DFT results

## magnesium sulphide (space group P63mc), starting from the P63mc structure
vdW-DF3-opt2 results
ΔE relative to P3m1: -1.65 meV atom⁻¹

## wurtzite zinc(II) sulfide (space group P63mc), starting prototype: wurtzite
optPBE-vdW results
ΔE relative to P3m1: 4.02 meV atom⁻¹

## SiSn (space group F-43m)
WC results
remark: doubtful: it includes the strain energy of another functional's geometry
ΔE relative to P3m1: 2.42 meV atom⁻¹